compound; space group; functional; E_f [eV per atom]
RbPtO6I; P312; r2SCAN+D3(BJ); -0.83
Hf12CoPt3; Fm-3; r2SCAN; -0.40